formula & symmetry & case & functional & remark & bulk modulus [GPa] & experimental value \\
\hline
Ta$_{6}$CrOsRu$_{4}$ & Immm & - & PET-OMat-S (machine-learned potential) & - & 243 & - \\
P2S3 & Pnma & - & PET-OMat-S+D3(BJ) (machine-learned potential) & - & 23 & - \\
MgHgZnTe$_{3}$ & Imm2 & - & SevenNet-l3i5+D3(BJ) (machine-learned potential) & - & 42 & - \\
CaCu$_{6}$Si$_{2}$ & P4/mmm & - & GGA-PBEsol & - & 121 & - \\
Li$_{2}$BaSnO$_{4}$ & I-42m & - & rigid-ion Morse (force field) & - & 69 & - \\
TaTiSi & P-62m & - & PET-OMat-S (machine-learned potential) & - & 173 & - \\
Co$_{2}$Ag$_{3}$Cu$_{3}$ & Amm2 & - & MACE-MPA-0 (machine-learned potential) & - & 115 & - \\
Co$_{2}$AlSi$_{2}$ & P-3m1 & - & GGA-PBEsol & - & 193 & - \\
V$_{4}$Mo$_{3}$Rh & P4/mmm & - & PET-OMat-S (machine-learned potential) & - & 214 & - \\
AlSeF & P-1 & lattice fixed to that of AlTeF & rev-vdW-DF2 & - & 7 & - \\
CdYCu$_{4}$ & F-43m & - & GGA-PBEsol & - & 117 & - \\
Mg$_{2}$Hg$_{3}$S$_{4}$Se & I-4m2 & - & r²SCAN & - & 54 & - \\
MgAg$_{2}$ZrSe$_{4}$ & I-4 & lattice fixed to that of MgAg$_{2}$TiSe$_{4}$ & HSE & - & 59 & - \\
Ba$_{4}$SbTe$_{2}$I & I4/mmm & - & vdW-DF-cx & - & 31 & - \\
Br & Cmce & - & rVV10 & - & 18 & bulk modulus 12.2 GPa (solid) \\
Ru$_{3}$Zn & Imm2 & - & MACE-MPA-0 (machine-learned potential) & - & 210 & - \\
CaAu$_{3}$Ni$_{2}$ & P6/mmm & - & SevenNet-0 (machine-learned potential) & - & 132 & - \\
ordered Sc$_{0.6}$Ga$_{0.4}$N & I-4m2 & lattice fixed to that of In$_{3}$Ga$_{2}$N$_{5}$ & r²SCAN & - & 135 & - \\
Fe$_{2}$WCSn & P4/mmm & lattice fixed to that of Fe$_{2}$CrCSn & GGA-PBEsol & - & 316 & - \\
Ca2Ag3Ga & R-3m & - & HSE & - & 53 & - \\
Co$_{6}$PtPd & Cm & - & EAM (force field) & - & 189 & - \\
CoSc2O & R-3m & - & GGA-PBEsol & - & 140 & - \\
Ti$_{3}$VRh$_{4}$ & I4/mmm & - & r²SCAN & doubtful & 205 & - \\
Cd3HgSeS3 & Imm2 & - & Stillinger-Weber (force field) & - & 60 & - \\
LiNi$_{2}$Al & P4/mmm & - & SevenNet-l3i5 (machine-learned potential) & - & 155 & - \\
BaAlO$_{3}$ & Pm-3m & - & MACE-MPA-0 (machine-learned potential) & - & 144 & - \\
LuOH & R-3m & - & r²SCAN & - & 132 & - \\
TiTa4Cr5 & P4/mmm & - & r²SCAN & - & 216 & - \\
Pd$_{2}$AgSn$_{6}$ & C2/m & - & SevenNet-l3i5 (machine-learned potential) & - & 48 & - \\
Mn$_{2}$P & P6$_{3}$/mmc & - & HISS & - & 246 & - \\
Co3Ni3Sn2 & Pm & - & MACE-MPA-0 (machine-learned potential) & - & 164 & - \\
GdAgOSe & P4/nmm & - & r²SCAN & - & 81 & - \\